Computed values

Q: What does transition-state theory on RPBE with PBEsol's prefactor give for a single Fe atom adsorbed on Rh(111) (remark: the same calculation in r2SCAN+rVV10 missed its lab check on barriers)?
A: The jump rate per path along the easiest diffusion direction at 25 °C is 3e+09 s⁻¹, the jump rate per path along the easiest diffusion direction at 100 °C is 1.2e+10 s⁻¹, the jump rate per path along the easiest diffusion direction at 250 °C is 5.7e+10 s⁻¹ and the jump rate per path along the easiest diffusion direction at 400 °C is 1.4e+11 s⁻¹.

Q: What does transition-state theory on PBEsol with r2SCAN+rVV10's prefactor give for a single S atom adsorbed on Ta(110) (remark: the same calculation in r2SCAN+rVV10 missed its lab check on barriers)?
A: The jump rate per path along the easiest diffusion direction at 25 °C is 3.1 s⁻¹, the jump rate per path along the easiest diffusion direction at 100 °C is 820 s⁻¹, the jump rate per path along the easiest diffusion direction at 250 °C is 470000 s⁻¹ and the jump rate per path along the easiest diffusion direction at 400 °C is 1.6e+07 s⁻¹.

Task: estimate the transition-state theory on r2SCAN+rVV10 result for an isolated Al adatom on the bare TiC(100) surface (remark: this method missed its lab check on barriers).
Answer: jump rate per path along the easiest diffusion direction at 25 °C 3000 s⁻¹, jump rate per path along the easiest diffusion direction at 100 °C 180000 s⁻¹, jump rate per path along the easiest diffusion direction at 250 °C 1.9e+07 s⁻¹ and jump rate per path along the easiest diffusion direction at 400 °C 2.6e+08 s⁻¹

Q: What does transition-state theory on RPBE with r2SCAN+rVV10's prefactor give for a single Pt atom adsorbed on Au(100) (remark: the same calculation in r2SCAN+rVV10 missed its lab check on barriers)?
A: The jump rate per path along the easiest diffusion direction at 25 °C is 1e-06 s⁻¹, the jump rate per path along the easiest diffusion direction at 100 °C is 0.0051 s⁻¹, the jump rate per path along the easiest diffusion direction at 250 °C is 83 s⁻¹ and the jump rate per path along the easiest diffusion direction at 400 °C is 18000 s⁻¹.

Q: What does transition-state theory on r2SCAN+rVV10 give for a single Ni adatom on monolayer h-BN under 3% of biaxial tension (remark: this method missed its lab check on barriers; the search for paths was incomplete; a saddle lies slightly off the traced path)?
A: The jump rate per path along the easiest diffusion direction at 25 °C is 1.3e+06 s⁻¹, the jump rate per path along the easiest diffusion direction at 100 °C is 2.4e+07 s⁻¹, the jump rate per path along the easiest diffusion direction at 250 °C is 6.7e+08 s⁻¹ and the jump rate per path along the easiest diffusion direction at 400 °C is 4.2e+09 s⁻¹.

Q: What does transition-state theory on RPBE with PBEsol's prefactor give for a single Co adatom on one layer of pseudomorphic Ni on Cu(111) (remark: not checked against measurements; the added element's arrangement is assumed; only a scale, as the barrier is under 3 kT)?
A: The jump rate per path along the easiest diffusion direction at 250 °C is 3e+11 s⁻¹ and the jump rate per path along the easiest diffusion direction at 400 °C is 5.2e+11 s⁻¹.

Q: What does transition-state theory on RPBE with PBEsol's prefactor give for a single Zr atom adsorbed on W(211) (remark: the same calculation in r2SCAN+rVV10 missed its lab check on barriers)?
A: The jump rate per path along the easiest diffusion direction at 25 °C is 2900 s⁻¹, the jump rate per path along the easiest diffusion direction at 100 °C is 190000 s⁻¹, the jump rate per path along the easiest diffusion direction at 250 °C is 2.1e+07 s⁻¹ and the jump rate per path along the easiest diffusion direction at 400 °C is 2.9e+08 s⁻¹.

Task: estimate the transition-state theory on r2SCAN+rVV10 result for a single Ti adatom on Al(111) under 1.5% of biaxial compression (remark: not checked against measurements; only a scale, as the barrier is under 3 kT).
Answer: jump rate per path along the easiest diffusion direction at 250 °C 1.4e+11 s⁻¹ and jump rate per path along the easiest diffusion direction at 400 °C 2.7e+11 s⁻¹

Task: estimate the transition-state theory on RPBE result for a single Cu adatom on 1.5% biaxially tensile-strained Ni(111) (remark: not checked against measurements; only a scale, as the barrier is under 3 kT).
Answer: jump rate per path along the easiest diffusion direction at 25 °C 1.2e+11 s⁻¹, jump rate per path along the easiest diffusion direction at 100 °C 2.1e+11 s⁻¹, jump rate per path along the easiest diffusion direction at 250 °C 3.8e+11 s⁻¹ and jump rate per path along the easiest diffusion direction at 400 °C 5.4e+11 s⁻¹

Q: What does transition-state theory on rev-vdW-DF2 give for a single V adatom on bare TiN(111), ending in Ti (remark: the same calculation in r2SCAN+rVV10 missed its lab check on barriers; the program warned about an electronic state)?
A: The jump rate per path along the easiest diffusion direction at 25 °C is 1.1e+10 s⁻¹, the jump rate per path along the easiest diffusion direction at 100 °C is 3.2e+10 s⁻¹ and the jump rate per path along the easiest diffusion direction at 250 °C is 1.1e+11 s⁻¹.

Q: What does transition-state theory on PBEsol with r2SCAN+rVV10's prefactor give for a single Ge atom adsorbed on Zn(0001) (remark: the same calculation in r2SCAN+rVV10 missed its lab check on barriers; only a scale, as the barrier is under 3 kT)?
A: The jump rate per path along the easiest diffusion direction at 250 °C is 2.4e+11 s⁻¹ and the jump rate per path along the easiest diffusion direction at 400 °C is 4.1e+11 s⁻¹.

Task: estimate the transition-state theory on PBEsol with r2SCAN+rVV10's prefactor result for a single In atom adsorbed on Nb(110) (remark: the same calculation in r2SCAN+rVV10 missed its lab check on barriers).
Answer: jump rate per path along the easiest diffusion direction at 25 °C 4.6e+09 s⁻¹, jump rate per path along the easiest diffusion direction at 100 °C 1.4e+10 s⁻¹ and jump rate per path along the easiest diffusion direction at 250 °C 5e+10 s⁻¹

Q: What does transition-state theory on RPBE with PBEsol's prefactor give for an isolated Co adatom on Ru(0001) whose top layer contains Ag at a fraction of 1/4 (remark: not checked against measurements; the added element's arrangement is assumed)?
A: The jump rate per path along the easiest diffusion direction at 25 °C is 2.8e-05 s⁻¹, the jump rate per path along the easiest diffusion direction at 100 °C is 0.080 s⁻¹, the jump rate per path along the easiest diffusion direction at 250 °C is 710 s⁻¹ and the jump rate per path along the easiest diffusion direction at 400 °C is 110000 s⁻¹.